DFT results

1. first Si-N cleavage intermediate (silicon nitride cluster model Si(NH2)3-NHSiH3, etching species H2PO4⁻, aqueous), 3 further explicit waters, etchant at 1 mol/L, associative path; at this point: adduct: B3LYP-D4/C-PCM Si-N distance (bond to the leaving group) 1.740 Å, Si-O distance (new bond) 1.768 Å, angle between the new bond and the bond to the leaving group 90 degrees
2. CoSi in P213, no. 198, Mo_Co: r²SCAN (remark: not checked against measurements) formation energy relative to that of Mo's most stable site (extreme Co-rich limit, where a native defect costs no energy) 1.42 eV, formation energy relative to that of Mo's most stable site (extreme Si-rich limit, where a native defect costs no energy) 0.00 eV, formation energy relative to that of Mo's most stable site (chemical potentials midway between their two extremes) 0.00 eV
3. cubic Y2O3, N_i, under the most favourable growth conditions for the dopant, Δμ_N = -1.03 eV relative to the elemental phase: r²SCAN with HSE06 band edges (remark: a lower state may be missing; not checked against measurements) formation energy with Fermi level in mid gap 4.83 eV
4. adsorbate-free Co(0001), O atom (in Cl2MoO; bonded to Mo, and to 2 Co of the surface) of the adsorbed product of the step MoO2Cl2 → MoOCl2* + O*, adsorbed at an areal density of 1.19/nm²: r²SCAN+rVV10 (remark: the product may have lower forms) bond length O-Mo 1.80 Å, shortest bond length O-Co (to the surface) 2.02 Å, longest bond length O-Co (to the surface) 2.07 Å, height above the adsorbate-free surface's top heavy atom 1.7 Å
5. otherwise hydrogen-passivated GaN(0001) with an in-plane strain of +1.5%, reaction NH3(g) + CH3* → NH2* + CH4(g) (exchange with a surface group; the molecule's H atom bonds to the surface group's C atom, and the rest of the molecule stays on the surface) at a surface Ga atom, θ_H = 0.75 ML, neighbouring Ga site occupied by H, cell area 1.08 nm²: r²SCAN+rVV10 (remark: not checked against measurements) activation barrier (from the adsorbed state) 1.50 eV, transition-state energy (relative to the separated reactants) -0.45 eV, reverse barrier (from the adsorbed products) 0.24 eV
6. gas-phase reaction In(OEt)3 + NH3 → In(NH2)(OEt)2 + EtOH: transition-state theory on CCSD(T)//PBE0-D3(BJ) (remark: not checked against measurements; the saddle lies below the separated products; the reactants first form a complex; the barrier from the reactants' complex may be much higher) log10 of the rate per molecule in s⁻¹ under 100 Pa of the co-reactant (200 °C) 5.8, log10 of the rate per molecule in s⁻¹ under 100 Pa of the co-reactant (300 °C) 5.1, log10 of the rate per molecule in s⁻¹ under 100 Pa of the co-reactant (400 °C) 4.7
7. Ru in P63/mmc, no. 194, Co_Ru: PBEsol + defect scattering theory (remark: it's magnetic in only some functionals) residual resistivity in the dilute limit (averaged over directions) 1.05 μΩ cm per at.%
8. bare Mo(110), reaction Ru(EtCp)(NC4H4) → C11H12NRu* + H* (by C-H scission; Ru(EtCp)(NC4H4) = (ethylcyclopentadienyl)(pyrrolyl)ruthenium), 1.12 nm² cell: optB88-vdW//r²SCAN+rVV10 (remark: r2SCAN+rVV10 missed its lab check on barriers; the adsorbed molecule has a nearly broken bond) activation barrier (from the adsorbed state) 0.66 eV
9. zincblende AlP, As_i: DD-RSH-CAM (remark: a lower state may be missing; the guest may have taken a host atom's site; this method missed its lab check) highest stable charge 3 e
10. zincblende GeSi, Pb_Si, ordered crystal model, 1E20/cm3 uncharged defects, 300 K, relaxation-time approx.: HSE06 (partly with r²SCAN force constants) + T-matrix and Boltzmann transport (remark: the same calculation in r2SCAN missed its lab check; the real, disordered material conducts heat much less well) phonon frequency (below which 50% of the heat is carried) 2.6 THz, phonon mean free path (below which 50% of the heat is carried) 110 nm
11. gaseous hexachlorodisilane (Si2Cl6), Cl atom (bonded to Si; one of 6 alike), free molecule: r²SCAN ΔSCF on r²SCAN+rVV10 geometries core-level Cl 2p3/2 binding energy (from the vacuum level, calibrated to one measured line) 206.46 eV, core-level Cl 2p3/2 binding-energy shift (relative to Cl bonded to H in gaseous HCl) -0.93 eV, initial-state part of the Cl 2p3/2 shift (relative to Cl bonded to H in gaseous HCl) 0.43 eV, final-state (screening) part of the Cl 2p3/2 shift (relative to Cl bonded to H in gaseous HCl) -1.36 eV
12. B substituting for the C atom at a dangling-bond site (three Si back bonds) near the interface between SiO2 and the polar faces of 4H-SiC, 0.9 Å into the 4H-SiC from its (000-1) carbon-face interface with SiO2 (interface 2): HSE06 (remark: one site in one model; shallow levels aren't counted) stable charge with the Fermi level at the VBM of 4H-SiC 1 e, stable charge with the Fermi level at the CBM of 4H-SiC -1 e
13. α-cristobalite SiO2(101) with 4.9 single Si-OH groups per nm², reaction O-HfCl3* + H2Se → O-HfCl2(SeH)* + HCl (co-reactant's ligand exchange; following O-H* + HfCl4 → O-HfCl3* + HCl; the grafted Hf is bonded to one O and one OH of the surface), cell cross-section 1.63 nm² parallel to the surface: transition-state theory on ωB97M-V//r²SCAN+rVV10 (remark: r2SCAN+rVV10 missed its lab check on barriers; a lower path may exist; the products lie above the transition state) log10 of the rate of crossing the barrier in s⁻¹ (from the gas at 1 Torr, per free site, 100 °C) -7.0, log10 of the rate of crossing the barrier in s⁻¹ (from the gas at 1 Torr, per free site, 200 °C) -5.2, log10 of the rate of crossing the barrier in s⁻¹ (from the gas at 1 Torr, per free site, 300 °C) -4.0, log10 of the rate of crossing the barrier in s⁻¹ (from the gas at 1 Torr, per free site, 400 °C) -3.2, log10 of the rate constant of crossing the barrier in s⁻¹ (from the adsorbed state, 100 °C) -1.9, log10 of the rate constant of crossing the barrier in s⁻¹ (from the adsorbed state, 200 °C) 1.0
14. aqueous-phase ligand exchange between [B(OH)3] and H4SiO4 yielding [B(H3SiO4)(OH)2] + H2O, ligand, in any protonation state: silicate: ωB97M-V/SMD//B3LYP-D4 with no outer waters (remark: not checked against measurements, and ωB97M-V/SMD's mean absolute error on binding constants is 8.1 log units) log10 of the equilibrium constant at 25 °C -1.6, standard Gibbs energy of reaction at 25 °C 8.9 kJ/mol
15. CH3CH(CH3)NCHCHNC(CH3)CH3 on the Ni/Si-terminated (111) surface of NiSi: rev-vdW-DF2 (remark: this method missed its lab check; the surface itself rearranges) formation energy (against CH4(g), NH3(g) and H2(g)) 5.61 eV
16. gas-phase dissociative ionization e⁻ + SbMe2(iPr) → SbMe(iPr)⁺ + CH3 + 2 e⁻: PBE0-D3(BJ)//ωB97X-D3(BJ) (remark: not checked against measurements) thermochemical threshold energy at 0 K 9.67 eV
17. aqueous cleavage of the Si-N bond of Si(OH)2-NH in the ring Si(OH)2NH(SiH2NH)2 (a cluster model of silicon nitride) by F⁻, with 3 extra explicit water molecules and 1 M etchant, via an associative route: PBE0-D3(BJ)/SMD//B3LYP-D4 (remark: this method missed its lab check; in ωB97M-V/SMD it lies below a neighboring minimum, so is no barrier from that side) Gibbs energy of the third transition state relative to the separated reactants (Si-N breaks and H transfer, 25 °C) 60.7 kJ/mol
18. B2 NiAl in Pm-3m, no. 221, Sn_Ni: PBEsol (remark: not checked against measurements) change in formation energy at a hydrostatic volume change of -1.5% 244 meV, change in formation energy at a hydrostatic volume change of +1.5% -237 meV, change in formation energy at -2% biaxial strain in the (001) plane 215 meV, change in formation energy at +2% biaxial strain in the (001) plane -236 meV, change in formation energy at -1% strain under uniaxial stress along [100] 30 meV, change in formation energy at +1% strain under uniaxial stress along [100] -36 meV
19. gaseous Mo(CO)(CNMe), name: carbonyl(methyl isocyanide)molybdenum: B2GP-PLYP-D3(BJ)//ωB97X-D3(BJ) (remark: not checked against measurements; spin-contaminated) anion vertical detachment energy 1.38 eV
20. amorphous multicomponent oxide with In, Ga and Zn cations in a mole ratio of 1:1:4, O atom (bonded to 4 Zn; 3.64 Å from the defect) at an O vacancy holding one H (charge -1; as H on metal; the missing O was bonded to 1 Ga and 2 Zn; nearest metals Ga at 1.9 Å, Zn at 2.0 Å, Zn at 2.5 Å, Zn at 3.5 Å and Zn at 3.6 Å): r²SCAN (remark: not checked against measurements; a learned potential made the glass; metals trap two of the electrons, and in HSE06 such forms are almost never as stable as charge +1; includes a lasting rearrangement of the glass; without the cell's charged background, about 0.2 eV higher per unit of positive charge; with the core hole its sign may differ) initial-state O 1s binding-energy shift (relative to its element's mean in the defect-free film) -0.50 eV, initial-state O 1s binding-energy shift (relative to the same atom without the defect) 0.09 eV
21. the gas-phase reaction RuO4 + Si(NH2)(OSiH3)3 → RuO3(OSi(OSiH3)3)(NH2), second reactant: a molecular model of an amino group on oxide; surface modeled: silicon oxynitride: ωB97M-V//ωB97X-D3(BJ) (ωB97X-V for some structures) Eckart tunneling factor at the highest transition state (100 °C) 1, Eckart tunneling factor at the highest transition state (200 °C) 1, Eckart tunneling factor at the highest transition state (300 °C) 1, Eckart tunneling factor at the highest transition state (400 °C) 1
22. amorphous oxide of Ga and Zn in the atomic ratio 1:1, O atom (neighbours Ga at 1.85 Å (which has 3 O), Ga at 1.90 Å (4 O), Zn at 1.96 Å (4 O); 3.06 Å from the defect) at an O vacancy (charge +1; the missing O was bonded to 1 Ga and 3 Zn; nearest metals Ga at 1.8 Å, Zn at 2.1 Å, Zn at 2.7 Å, Ga at 2.8 Å and Zn at 3.1 Å): HSE06 on r²SCAN geometries (remark: a learned potential made the glass; this form is never the stable one in HSE06) net s spin on the atom (in its PAW sphere) 0.005 electrons, net p spin on the atom (in its PAW sphere) 0.056 electrons
23. amorphous multicomponent oxide with In, Ga and Zn cations in a mole ratio of 4:2:3, Zn atom (bonded to 5 O at 1.97 to 2.50 Å), non-defective cell, melt-quench realization 6: r²SCAN (remark: such values missed their lab check; a learned potential made the glass) quadrupole coupling C_Q of ⁶⁷Zn 31.2 MHz, field-gradient asymmetry η 0.44
24. gas-phase reaction InMe2(iBu) → InHMe2 + Me2C=CH2: transition-state theory on PBE0-D3(BJ) (remark: not checked against measurements) log10 of the high-pressure rate constant in s⁻¹ (200 °C) -2.2, log10 of the high-pressure rate constant in s⁻¹ (300 °C) 0.4, log10 of the high-pressure rate constant in s⁻¹ (400 °C) 2.3